Computed values

triclinic Rh₇ReSe₃₆Cl₂₄ (No. 1) by HSE06 -> calculated direct band gap 1.20 eV
Cu3TaTe4 (P-43m) by r2SCAN -> net spin moment 0.0 Bohr magnetons per atom